Relaxed structures from a DFT study of Bi on B's site in Al7BN8 (Cm)

They can include metastable forms and reference structures, such as a clean host or a free molecule. Learned potentials proposed many of the starting structures, and made any amorphous part.

A periodic cell (Al42B5BiN48, charge -3, net moment 1 μB), relaxed in HSE06:
96
Lattice="9.7657 0 0.0055 4.8829 -9.1373 0.0027 -0.0177 0 -10.5579" pbc="T T T"
Al 5.008 -6.065 -10.545
Al 9.702 -6.117 -10.522
N 12.9 -6.085 -10.525
N 8.018 -3.066 -10.528
Al 9.891 -3.086 -10.541
Al 4.818 -3.033 -10.525
N 5.48 -7.624 -9.651
Al 7.397 -7.604 -9.722
N 10.457 -7.629 -9.721
Al 12.285 -7.604 -9.695
Al 2.515 -1.546 -9.72
N 5.575 -1.522 -9.724
Al 7.403 -1.546 -9.699
Al 2.491 -4.599 -9.609
Al 7.374 -4.551 -9.605
N 10.366 -4.618 -9.617
N 5.483 -4.532 -9.621
N 10.362 -1.527 -9.648
N 8.291 -6.881 -8.281
N 3.413 -2.273 -8.282
Al 4.806 -7.55 -7.899
Al 9.957 -7.526 -7.928
Al 9.778 -4.616 -7.855
Al 4.893 -4.532 -7.859
Al 5.077 -1.627 -7.932
Al 9.691 -1.598 -7.897
N 12.676 -7.496 -7.814
N 3.006 -4.868 -7.752
N 7.795 -1.652 -7.818
N 7.891 -4.283 -7.746
Bi 2.418 -0.005 -7.141
N 5.531 -6.089 -7.027
N 10.634 -6.068 -6.963
B 12.206 -6.113 -7.002
Al 7.386 -5.963 -7.019
Al 2.505 -3.187 -7.022
N 5.753 -3.085 -6.966
N 10.415 -3.06 -7.023
B 7.325 -3.038 -7.003
N 0.171 -0.005 -7.026
N 5.394 -0.008 -6.965
Al 7.355 -0.007 -6.95
N 12.787 -6.119 -5.379
N 7.904 -3.028 -5.381
Al 4.901 -6.103 -5.293
N 8.009 -6.081 -5.265
Al 9.891 -6.087 -5.255
N 3.127 -3.069 -5.268
Al 5.01 -3.063 -5.259
Al 9.784 -3.047 -5.29
Al -0.005 -0.006 -5.212
N 7.893 -0.006 -5.179
Al 4.909 -0.006 -5.092
N 5.487 -7.604 -4.362
Al 2.507 -4.576 -4.373
N 5.508 -4.609 -4.362
Al 7.39 -4.573 -4.37
N 10.391 -4.541 -4.358
N 10.372 -1.545 -4.359
N 10.437 -7.563 -4.329
Al 12.268 -7.617 -4.314
Al 7.383 -7.536 -4.256
Al 2.501 -1.614 -4.257
N 5.555 -1.587 -4.333
Al 7.385 -1.532 -4.316
N 3.343 -0.006 -4.1
Al 4.983 -7.615 -2.565
Al 9.768 -7.606 -2.596
Al 4.942 -4.551 -2.581
N 7.917 -4.614 -2.551
Al 9.824 -4.6 -2.577
N 3.036 -4.537 -2.555
Al 4.885 -1.544 -2.6
Al 9.867 -1.535 -2.562
N 12.831 -7.763 -2.485
N 7.95 -1.388 -2.489
N 7.871 -7.269 -2.434
N 2.988 -1.881 -2.437
Al 2.595 -0.006 -1.915
N 0.727 -0.006 -1.761
N 5.726 -0.006 -1.781
N 5.674 -6.058 -1.74
N 10.413 -6.106 -1.696
Al 12.254 -6.121 -1.684
B 7.347 -6.028 -1.705
B 2.463 -3.121 -1.706
N 10.557 -3.092 -1.736
N 5.53 -3.043 -1.7
Al 7.37 -3.029 -1.687
B 7.371 -0.006 -1.741
N 7.826 -6.012 -0.213
N 2.943 -3.137 -0.215
N 7.943 -0.006 -0.154
N 3.159 -0.007 -0.092
Al 0.075 -0.006 -0.03
Al 5.034 -0.007 -0.035

A periodic cell (Al42B5BiN48, charge -4), relaxed in HSE06 with forces of up to 0.13 eV/Å left:
96
Lattice="9.7657 0 0.0055 4.8829 -9.1373 0.0027 -0.0177 0 -10.5579" pbc="T T T"
Al 5.019 -6.062 -10.542
Al 9.675 -6.12 -10.474
N 12.909 -6.074 -10.511
N 8.026 -3.077 -10.515
Al 9.902 -3.089 -10.538
Al 4.795 -3.031 -10.48
Al 7.411 -7.588 -9.719
N 10.476 -7.641 -9.72
Al 12.298 -7.599 -9.684
Al 2.529 -1.563 -9.718
Al 7.415 -1.552 -9.688
N 5.593 -1.51 -9.723
N 5.496 -7.624 -9.646
Al 2.509 -4.566 -9.583
Al 7.393 -4.587 -9.579
N 10.382 -4.608 -9.614
N 5.499 -4.542 -9.618
N 10.378 -1.526 -9.642
N 8.377 -6.68 -8.42
N 3.494 -2.463 -8.414
Al 4.828 -7.545 -7.888
Al 9.931 -7.523 -7.939
Al 9.746 -4.655 -7.863
Al 4.864 -4.494 -7.868
Al 5.052 -1.629 -7.941
Al 9.711 -1.605 -7.885
N 12.687 -7.502 -7.807
N 7.804 -1.646 -7.812
N 2.989 -4.885 -7.723
N 7.874 -4.264 -7.716
N 5.524 -6.064 -7.032
N 10.634 -6.091 -6.954
B 12.203 -6.122 -6.997
Al 7.386 -6.009 -7.038
Al 2.503 -3.143 -7.04
N 5.751 -3.062 -6.956
N 10.406 -3.086 -7.027
B 7.321 -3.029 -6.996
N 0.16 -0.007 -7.029
Bi 2.413 -0.005 -7.035
N 5.372 -0.007 -6.966
Al 7.35 -0.006 -6.953
N 12.788 -6.128 -5.363
N 7.904 -3.018 -5.366
Al 4.9 -6.097 -5.298
N 8.014 -6.066 -5.271
Al 9.891 -6.088 -5.253
N 3.131 -3.082 -5.273
Al 5.008 -3.062 -5.256
Al 9.782 -3.054 -5.294
N 7.882 -0.006 -5.175
Al 9.753 -0.006 -5.211
Al 4.916 -0.006 -5.081
N 5.477 -7.604 -4.363
Al 2.505 -4.58 -4.379
N 5.506 -4.606 -4.357
Al 7.387 -4.569 -4.378
N 10.389 -4.544 -4.352
N 10.36 -1.546 -4.36
N 10.439 -7.561 -4.319
Al 12.269 -7.616 -4.302
Al 7.382 -7.547 -4.301
Al 2.498 -1.602 -4.304
N 5.556 -1.588 -4.323
Al 7.385 -1.533 -4.305
N 3.362 -0.006 -4.069
Al 4.983 -7.613 -2.566
Al 9.756 -7.602 -2.589
N 7.907 -4.606 -2.56
Al 9.815 -4.607 -2.57
N 3.026 -4.545 -2.562
Al 4.931 -4.544 -2.575
Al 4.872 -1.548 -2.593
Al 9.866 -1.537 -2.563
N 12.829 -7.764 -2.474
N 7.857 -7.263 -2.462
N 2.974 -1.887 -2.464
N 7.948 -1.388 -2.477
Al 2.597 -0.005 -1.935
N 0.729 -0.006 -1.762
N 5.725 -0.007 -1.78
N 5.66 -6.056 -1.748
N 10.401 -6.108 -1.674
Al 12.245 -6.117 -1.666
B 7.338 -6.024 -1.728
B 2.453 -3.123 -1.727
N 10.544 -3.094 -1.744
N 5.518 -3.041 -1.679
Al 7.361 -3.034 -1.669
B 7.375 -0.006 -1.733
N 7.81 -6.012 -0.261
N 2.927 -3.137 -0.261
N 3.161 -0.007 -0.09
N 7.958 -0.006 -0.147
Al 0.089 -0.007 -0.025
Al 5.043 -0.007 -0.034

A periodic cell (Al42B5BiN48, charge +2), relaxed in DD-RSH-CAM with forces of up to 0.11 eV/Å left:
96
Lattice="9.7657 0 0.0055 4.8829 -9.1373 0.0027 -0.0177 0 -10.5579" pbc="T T T"
Al 5.005 -6.079 -10.548
N 12.906 -6.099 -10.542
Al 9.888 -3.061 -10.546
N 8.023 -3.041 -10.545
N 3.118 -0.001 -10.505
Al 5.008 -0.001 -10.549
Al 7.358 -7.567 -9.775
Al 2.476 -1.574 -9.778
N 10.391 -7.583 -9.685
Al 12.25 -7.59 -9.701
Al 2.485 -4.633 -9.656
Al 7.368 -4.507 -9.653
N 5.509 -1.556 -9.687
Al 7.367 -1.549 -9.704
N 5.488 -7.634 -9.623
N 10.372 -4.594 -9.624
N 5.49 -4.545 -9.627
N 10.372 -1.506 -9.621
N 8.058 -7.405 -7.989
N 3.175 -1.736 -7.992
Al 4.808 -7.534 -7.9
Al 9.991 -7.541 -7.904
Al 4.95 -4.601 -7.859
Al 9.833 -4.54 -7.857
Al 5.107 -1.599 -7.907
Al 9.692 -1.606 -7.897
N 12.696 -7.493 -7.81
N 3.038 -4.769 -7.801
N 7.92 -4.372 -7.798
N 7.816 -1.646 -7.813
N 5.541 -6.12 -6.999
B 12.207 -6.082 -6.99
N 10.6 -6.047 -6.989
Al 7.367 -5.945 -6.972
Al 2.485 -3.196 -6.975
N 5.718 -3.092 -6.992
B 7.323 -3.06 -6.991
N 10.424 -3.02 -6.997
N 0.447 -0.001 -7.011
Bi 2.534 -0.003 -7.027
N 5.418 -0.001 -6.989
Al 7.326 -0.002 -6.973
N 12.754 -6.096 -5.405
N 7.872 -3.046 -5.408
Al 4.88 -6.098 -5.273
N 8.004 -6.105 -5.259
N 3.121 -3.035 -5.262
Al 9.764 -3.043 -5.271
Al 9.891 -6.079 -5.243
Al 5.008 -3.061 -5.245
Al 5.009 -0.002 -5.164
N 7.91 -0.002 -5.232
Al 9.751 -0.001 -5.16
N 3.101 -0.002 -5.025
Al 2.499 -4.551 -4.364
N 5.502 -4.606 -4.363
Al 7.382 -4.59 -4.361
N 10.385 -4.533 -4.36
N 5.49 -7.604 -4.35
N 10.396 -7.598 -4.324
Al 12.255 -7.617 -4.333
N 5.514 -1.542 -4.326
Al 7.373 -1.524 -4.336
N 10.373 -1.536 -4.347
Al 7.363 -7.506 -4.234
Al 2.48 -1.634 -4.237
Al 4.958 -7.625 -2.554
Al 4.97 -4.565 -2.584
Al 9.852 -4.575 -2.581
Al 4.977 -1.553 -2.551
Al 9.842 -1.515 -2.551
N 12.815 -7.745 -2.509
Al 9.86 -7.587 -2.548
N 7.939 -7.46 -2.456
N 7.933 -4.695 -2.533
N 3.051 -4.446 -2.536
N 3.056 -1.68 -2.459
N 7.934 -1.395 -2.511
N 5.724 -6.089 -1.735
B 7.358 -6.06 -1.714
N 10.449 -6.073 -1.714
Al 12.282 -6.086 -1.705
B 2.476 -3.08 -1.717
N 5.567 -3.066 -1.717
Al 7.4 -3.054 -1.708
N 10.607 -3.05 -1.733
N 0.682 -0.001 -1.711
Al 2.515 -0.001 -1.693
N 5.717 -0.001 -1.741
B 7.354 -0.001 -1.728
N 7.878 -6.038 -0.158
N 2.996 -3.103 -0.161
N 7.888 -0.001 -0.138
Al 9.779 -6.071 -0.016
Al 4.897 -3.069 -0.019
Al 0.013 -0.001 -0.003

A periodic cell (Al42B5BiN48, charge +1, net moment 1 μB), relaxed in DD-RSH-CAM with forces of up to 0.20 eV/Å left:
96
Lattice="9.7657 0 0.0055 4.8829 -9.1373 0.0027 -0.0177 0 -10.5579" pbc="T T T"
Al 0.007 -0.001 -10.554
Al 5.007 -6.08 -10.544
N 12.907 -6.097 -10.542
Al 9.89 -3.06 -10.541
N 8.025 -3.044 -10.544
N 3.116 -0.001 -10.502
Al 5.008 -0.002 -10.548
Al 7.371 -7.55 -9.762
Al 2.489 -1.591 -9.765
N 10.406 -7.586 -9.696
Al 12.256 -7.591 -9.698
N 5.523 -1.554 -9.699
Al 7.373 -1.549 -9.701
N 5.491 -7.63 -9.62
Al 2.487 -4.631 -9.649
N 10.372 -4.597 -9.621
N 5.489 -4.543 -9.624
Al 7.37 -4.509 -9.645
N 10.375 -1.509 -9.618
N 8.099 -7.287 -8.044
N 3.217 -1.855 -8.048
Al 4.802 -7.545 -7.888
Al 9.977 -7.529 -7.912
Al 4.944 -4.598 -7.854
Al 9.827 -4.543 -7.852
Al 5.094 -1.612 -7.915
Al 9.685 -1.594 -7.885
N 12.687 -7.488 -7.812
N 3.035 -4.794 -7.794
N 7.917 -4.346 -7.791
N 7.805 -1.651 -7.816
Bi 2.549 -0.003 -7.057
N 5.542 -6.118 -6.999
B 12.205 -6.088 -6.997
N 10.605 -6.046 -6.984
Al 7.375 -5.937 -6.986
Al 2.493 -3.203 -6.989
N 5.723 -3.095 -6.988
B 7.323 -3.053 -6.998
N 10.425 -3.022 -6.997
N 0.36 0 -7.006
N 5.421 -0.002 -6.994
Al 7.337 -0.002 -6.97
N 12.759 -6.1 -5.398
N 7.877 -3.041 -5.401
Al 4.885 -6.101 -5.274
N 7.999 -6.103 -5.258
N 3.117 -3.038 -5.261
Al 9.768 -3.04 -5.271
Al 9.887 -6.081 -5.246
Al 5.004 -3.059 -5.249
Al 4.987 -0.002 -5.162
N 7.891 -0.001 -5.215
Al 9.739 -0.001 -5.172
N 3.111 -0.001 -4.956
Al 2.5 -4.553 -4.369
N 5.502 -4.605 -4.364
Al 7.382 -4.587 -4.366
N 10.385 -4.535 -4.361
N 5.486 -7.605 -4.347
N 10.397 -7.593 -4.321
Al 12.251 -7.615 -4.329
N 5.514 -1.547 -4.324
Al 7.369 -1.525 -4.331
N 10.369 -1.534 -4.344
Al 7.368 -7.521 -4.234
Al 2.485 -1.619 -4.237
Al 4.96 -7.625 -2.555
Al 9.854 -7.585 -2.55
Al 4.968 -4.566 -2.586
Al 9.851 -4.574 -2.583
Al 4.971 -1.555 -2.554
Al 9.843 -1.515 -2.552
N 12.815 -7.746 -2.502
N 7.933 -4.687 -2.538
N 3.051 -4.453 -2.541
N 3.051 -1.694 -2.45
N 7.934 -1.394 -2.505
N 7.934 -7.446 -2.447
N 5.719 -6.087 -1.734
B 7.362 -6.06 -1.712
N 10.448 -6.072 -1.713
Al 12.282 -6.087 -1.703
B 2.479 -3.08 -1.715
N 5.565 -3.068 -1.716
Al 7.399 -3.053 -1.706
N 10.602 -3.052 -1.732
N 0.685 -0.001 -1.71
Al 2.519 -0.001 -1.692
N 5.715 -0.001 -1.743
B 7.356 -0.001 -1.724
N 7.875 -6.028 -0.174
N 2.992 -3.113 -0.178
N 7.899 -0.001 -0.137
Al 9.775 -6.075 -0.012
Al 4.893 -3.065 -0.015

A periodic cell (Al42B5BiN48), relaxed in DD-RSH-CAM:
96
Lattice="9.7657 0 0.0055 4.8829 -9.1373 0.0027 -0.0177 0 -10.5579" pbc="T T T"
Al 0.016 0 -10.553
Al 5.005 0 -10.554
Al 5.006 -6.078 -10.548
N 12.905 -6.092 -10.547
Al 9.889 -3.059 -10.545
N 8.022 -3.045 -10.549
N 3.112 0 -10.503
Al 7.38 -7.53 -9.756
Al 2.498 -1.608 -9.758
N 10.417 -7.589 -9.714
Al 12.259 -7.589 -9.702
N 5.534 -1.548 -9.717
Al 7.376 -1.547 -9.705
N 5.491 -7.625 -9.624
Al 2.488 -4.624 -9.646
N 10.369 -4.597 -9.625
N 5.486 -4.541 -9.628
Al 7.37 -4.513 -9.642
N 10.374 -1.512 -9.622
N 8.135 -7.175 -8.108
N 3.254 -1.964 -8.11
Al 4.795 -7.553 -7.884
Al 9.956 -7.511 -7.931
Al 4.931 -4.589 -7.857
Al 9.815 -4.55 -7.854
Al 5.075 -1.627 -7.934
Al 9.679 -1.583 -7.881
N 12.677 -7.483 -7.821
N 3.026 -4.821 -7.793
N 7.909 -4.316 -7.787
N 7.793 -1.652 -7.824
Bi 2.554 -0.003 -7.083
N 5.173 -9.136 -7.007
N 5.539 -6.112 -7.007
B 12.201 -6.096 -7.01
N 10.608 -6.046 -6.984
Al 7.379 -5.928 -7.011
Al 2.497 -3.209 -7.014
N 5.726 -3.094 -6.988
B 7.319 -3.042 -7.013
N 10.422 -3.025 -7.005
N 5.406 0 -7.006
Al 7.343 0 -6.975
N 12.762 -6.103 -5.397
N 7.88 -3.033 -5.399
Al 4.886 -6.101 -5.282
N 7.992 -6.101 -5.268
Al 9.88 -6.082 -5.255
Al 4.998 -3.056 -5.258
N 3.11 -3.037 -5.271
Al 9.769 -3.035 -5.279
Al 4.969 0 -5.161
N 7.871 0 -5.206
Al 9.727 0 -5.191
N 3.119 0.001 -4.9
N 5.478 -7.605 -4.35
Al 2.497 -4.554 -4.382
N 5.5 -4.602 -4.37
Al 7.38 -4.583 -4.379
N 10.382 -4.535 -4.367
N 10.394 -7.586 -4.324
Al 12.245 -7.612 -4.33
N 5.512 -1.552 -4.326
Al 7.363 -1.525 -4.332
N 10.362 -1.532 -4.348
Al 7.367 -7.531 -4.24
Al 2.485 -1.606 -4.243
Al 4.956 -7.624 -2.562
Al 9.844 -7.581 -2.558
N 7.929 -4.676 -2.553
Al 4.963 -4.565 -2.594
Al 9.845 -4.572 -2.591
N 3.047 -4.461 -2.556
Al 4.961 -1.556 -2.561
Al 9.839 -1.513 -2.559
N 12.811 -7.746 -2.501
N 7.929 -1.39 -2.504
N 7.924 -7.429 -2.446
N 3.041 -1.707 -2.45
N 5.707 0.001 -1.752
N 5.709 -6.085 -1.742
B 7.361 -6.06 -1.719
N 10.442 -6.069 -1.716
Al 12.277 -6.084 -1.707
B 2.478 -3.077 -1.721
N 5.56 -3.068 -1.72
Al 7.394 -3.053 -1.709
N 10.592 -3.052 -1.739
N 0.683 0.001 -1.716
Al 2.519 0.001 -1.697
B 7.357 0 -1.728
N 7.865 -6.017 -0.201
N 2.983 -3.121 -0.205
N 7.906 0 -0.143
Al 9.766 -6.077 -0.01
Al 4.883 -3.061 -0.013

A periodic cell (Al42B5BiN48, charge -1, net moment 1 μB), relaxed in DD-RSH-CAM:
96
Lattice="9.7657 0 0.0055 4.8829 -9.1373 0.0027 -0.0177 0 -10.5579" pbc="T T T"
Al 4.999 -6.07 -10.552
N 12.896 -6.086 -10.543
N 8.013 -3.051 -10.546
Al 9.882 -3.067 -10.548
Al 7.376 -7.562 -9.744
N 10.42 -7.597 -9.713
Al 12.257 -7.589 -9.702
Al 2.494 -1.574 -9.744
N 5.537 -1.54 -9.716
Al 7.375 -1.548 -9.705
N 5.473 -7.617 -9.641
Al 2.482 -4.616 -9.639
N 10.361 -4.602 -9.624
N 5.478 -4.535 -9.627
Al 7.364 -4.521 -9.636
N 10.356 -1.519 -9.638
N 8.167 -7.118 -8.13
N 3.286 -2.017 -8.128
Al 4.782 -7.55 -7.897
Al 9.962 -7.516 -7.921
Al 4.925 -4.58 -7.856
Al 9.808 -4.558 -7.853
Al 5.081 -1.622 -7.923
Al 9.667 -1.586 -7.894
N 12.668 -7.476 -7.823
N 3.022 -4.825 -7.787
N 7.904 -4.312 -7.78
N 7.785 -1.659 -7.826
Bi 7.371 -9.134 -7.229
N 5.112 -9.135 -7.024
N 5.54 -6.113 -7.016
B 12.201 -6.093 -7.01
N 10.614 -6.043 -6.979
Al 7.386 -5.932 -7.004
Al 2.504 -3.205 -7.007
N 5.732 -3.098 -6.983
B 7.32 -3.044 -7.012
N 10.424 -3.023 -7.014
N 5.422 -0.001 -6.995
Al 7.359 0 -6.967
N 12.772 -6.103 -5.397
N 7.89 -3.033 -5.4
Al 4.893 -6.102 -5.286
N 7.997 -6.092 -5.261
Al 9.884 -6.083 -5.253
Al 5.002 -3.055 -5.257
N 3.115 -3.047 -5.264
Al 9.776 -3.035 -5.283
N 7.888 0 -5.197
Al 9.752 0 -5.203
Al 4.944 -0.001 -5.142
N 3.194 -0.001 -4.657
N 5.48 -7.6 -4.354
Al 2.502 -4.559 -4.377
N 5.504 -4.603 -4.37
Al 7.384 -4.579 -4.375
N 10.386 -4.534 -4.367
N 10.364 -1.537 -4.351
N 10.42 -7.573 -4.327
Al 12.259 -7.613 -4.33
N 5.538 -1.566 -4.33
Al 7.376 -1.525 -4.332
Al 7.376 -7.537 -4.237
Al 2.494 -1.602 -4.239
Al 4.963 -7.62 -2.566
Al 9.825 -7.585 -2.576
N 7.929 -4.657 -2.55
Al 4.959 -4.562 -2.593
Al 9.842 -4.576 -2.59
N 3.047 -4.48 -2.553
Al 4.942 -1.553 -2.579
Al 9.847 -1.518 -2.563
N 12.818 -7.748 -2.497
N 7.936 -1.389 -2.5
N 7.909 -7.38 -2.433
N 3.027 -1.757 -2.436
Al 2.535 0 -1.751
N 5.71 0 -1.766
N 5.699 -6.076 -1.741
B 7.359 -6.059 -1.708
N 10.433 -6.077 -1.713
Al 12.27 -6.092 -1.704
B 2.475 -3.077 -1.71
N 5.551 -3.061 -1.716
N 10.583 -3.061 -1.738
Al 7.387 -3.045 -1.707
N 0.692 0 -1.727
B 7.358 0 -1.735
N 7.852 -6.019 -0.192
N 2.97 -3.118 -0.194
N 7.907 0 -0.146
Al 9.751 -6.088 -0.003
Al 4.868 -3.049 -0.006
Al 0.034 0 -0.007
N 3.146 0 -0.004
Al 5.026 0 -0.011

A periodic cell (Al42B5BiN48, charge -2), relaxed in DD-RSH-CAM with forces of up to 0.14 eV/Å left:
96
Lattice="9.7657 0 0.0055 4.8829 -9.1373 0.0027 -0.0177 0 -10.5579" pbc="T T T"
Al 9.873 -3.074 -10.551
N 12.884 -6.087 -10.54
N 8.002 -3.05 -10.543
N 5.463 -7.613 -9.66
Al 7.38 -7.606 -9.735
N 10.422 -7.607 -9.712
Al 12.258 -7.596 -9.704
Al 2.498 -1.531 -9.733
N 5.541 -1.529 -9.715
Al 7.377 -1.541 -9.707
N 10.345 -1.523 -9.658
Al 2.473 -4.613 -9.635
N 10.351 -4.61 -9.625
N 5.467 -4.526 -9.628
Al 7.355 -4.523 -9.631
N 8.195 -7.062 -8.148
N 3.318 -2.081 -8.149
Al 4.784 -7.553 -7.911
Al 9.961 -7.519 -7.916
Al 4.916 -4.57 -7.86
Al 9.8 -4.566 -7.857
Al 5.08 -1.621 -7.918
Al 9.669 -1.581 -7.909
N 12.665 -7.481 -7.822
N 3.017 -4.838 -7.781
N 7.9 -4.301 -7.775
N 7.784 -1.655 -7.825
Bi 2.474 0 -7.313
N 5.084 -9.134 -7.034
N 5.539 -6.111 -7.025
B 12.203 -6.097 -7.015
N 10.622 -6.043 -6.98
Al 7.387 -5.932 -7.006
Al 2.506 -3.207 -7.009
N 5.741 -3.099 -6.984
B 7.323 -3.043 -7.016
N 10.424 -3.024 -7.023
N 5.412 -0.001 -6.971
Al 7.356 -0.001 -6.956
N 12.783 -6.104 -5.394
N 7.901 -3.032 -5.397
Al 4.899 -6.102 -5.292
N 8.003 -6.091 -5.263
Al 9.892 -6.08 -5.259
Al 5.011 -3.058 -5.262
N 3.122 -3.048 -5.265
Al 9.782 -3.034 -5.289
Al 4.887 -9.136 -5.22
N 7.904 0 -5.192
Al 4.9 0 -5.101
N 5.494 -7.6 -4.365
Al 2.506 -4.565 -4.372
N 5.507 -4.605 -4.37
Al 7.389 -4.573 -4.37
N 10.389 -4.532 -4.367
N 10.378 -1.536 -4.363
N 10.433 -7.559 -4.339
Al 12.263 -7.614 -4.331
N 5.551 -1.578 -4.343
Al 7.381 -1.523 -4.334
Al 7.382 -7.523 -4.218
Al 2.5 -1.615 -4.22
N 3.306 0 -4.182
Al 4.975 -7.613 -2.57
Al 9.782 -7.598 -2.602
Al 4.948 -4.554 -2.59
N 7.923 -4.619 -2.55
Al 9.831 -4.583 -2.587
N 3.041 -4.519 -2.554
Al 4.899 -1.54 -2.605
Al 9.859 -1.523 -2.567
N 12.826 -7.754 -2.501
N 7.945 -1.385 -2.504
N 7.883 -7.279 -2.418
N 3 -1.858 -2.421
Al 2.581 0 -1.891
N 5.599 -9.136 -1.757
N 5.72 0 -1.782
B 7.362 0.001 -1.751
N 5.681 -6.058 -1.738
N 10.42 -6.093 -1.718
Al 12.258 -6.112 -1.704
B 7.351 -6.036 -1.692
B 2.468 -3.1 -1.693
N 10.565 -3.078 -1.734
N 5.537 -3.044 -1.72
Al 7.374 -3.025 -1.707
N 7.838 -6.011 -0.176
N 2.955 -3.125 -0.179
N 7.918 0.001 -0.154
N 3.16 0 -0.096
Al 5.008 -6.062 0.004
Al 9.735 -6.101 -0.002
Al 4.851 -3.035 -0.004
Al 0.052 0 -0.034
Al 5.026 0 -0.036

A periodic cell (Al42B5BiN48, charge -3, net moment 1 μB), relaxed in DD-RSH-CAM:
96
Lattice="9.7657 0 0.0055 4.8829 -9.1373 0.0027 -0.0177 0 -10.5579" pbc="T T T"
Al 5.004 -6.066 -10.546
Al 9.704 -6.116 -10.524
N 12.897 -6.087 -10.527
N 8.014 -3.064 -10.53
Al 9.887 -3.084 -10.542
Al 4.821 -3.034 -10.527
N 5.479 -7.622 -9.651
Al 7.398 -7.6 -9.72
N 10.455 -7.627 -9.72
Al 12.281 -7.603 -9.696
Al 2.516 -1.55 -9.718
N 5.574 -1.523 -9.723
Al 7.399 -1.547 -9.699
Al 2.489 -4.6 -9.613
N 10.364 -4.615 -9.618
N 5.481 -4.535 -9.622
Al 7.372 -4.549 -9.61
N 10.361 -1.528 -9.649
N 8.29 -6.886 -8.277
N 3.412 -2.268 -8.277
Al 4.804 -7.551 -7.898
Al 9.955 -7.522 -7.929
Al 9.779 -4.612 -7.856
Al 4.894 -4.536 -7.861
Al 5.075 -1.631 -7.932
Al 9.689 -1.597 -7.896
N 12.677 -7.495 -7.816
N 3.006 -4.864 -7.755
N 7.795 -1.653 -7.82
N 7.891 -4.286 -7.749
Bi 2.407 -0.005 -7.144
N 5.532 -6.09 -7.026
N 10.633 -6.067 -6.964
B 12.205 -6.109 -7.005
Al 7.389 -5.964 -7.02
Al 2.508 -3.186 -7.023
N 5.752 -3.087 -6.968
N 10.416 -3.058 -7.022
B 7.324 -3.042 -7.006
N 0.164 -0.004 -7.025
N 5.398 -0.008 -6.966
Al 7.357 -0.007 -6.952
N 12.788 -6.118 -5.378
N 7.906 -3.029 -5.38
Al 4.902 -6.104 -5.292
N 8.01 -6.081 -5.263
Al 9.893 -6.086 -5.255
N 3.128 -3.068 -5.266
Al 5.012 -3.064 -5.259
Al 9.785 -3.046 -5.289
N 7.892 -0.006 -5.179
Al 9.758 -0.006 -5.207
Al 4.911 -0.006 -5.088
N 5.489 -7.605 -4.361
Al 2.509 -4.575 -4.372
N 5.51 -4.609 -4.362
Al 7.391 -4.574 -4.369
N 10.393 -4.541 -4.358
N 10.373 -1.544 -4.358
N 10.438 -7.562 -4.329
Al 12.266 -7.617 -4.317
Al 7.386 -7.538 -4.251
Al 2.504 -1.612 -4.251
N 5.555 -1.588 -4.332
Al 7.384 -1.532 -4.319
N 3.343 -0.006 -4.105
Al 4.982 -7.616 -2.565
Al 9.771 -7.604 -2.596
Al 4.944 -4.554 -2.581
N 7.92 -4.614 -2.552
Al 9.827 -4.597 -2.578
N 3.038 -4.536 -2.555
Al 4.888 -1.546 -2.599
Al 9.866 -1.534 -2.562
N 12.83 -7.761 -2.488
N 7.949 -1.39 -2.491
N 7.874 -7.272 -2.433
N 2.991 -1.878 -2.436
Al 2.593 -0.006 -1.908
N 0.725 -0.006 -1.759
N 5.723 -0.006 -1.779
N 5.673 -6.06 -1.738
N 10.415 -6.104 -1.698
Al 12.255 -6.119 -1.686
B 7.35 -6.033 -1.702
B 2.466 -3.115 -1.703
N 10.557 -3.09 -1.734
N 5.532 -3.046 -1.702
Al 7.371 -3.031 -1.689
B 7.369 -0.006 -1.742
N 7.83 -6.012 -0.211
N 2.946 -3.136 -0.213
N 7.942 -0.006 -0.152
N 3.16 -0.007 -0.087
Al 0.072 -0.006 -0.028
Al 5.035 -0.007 -0.032
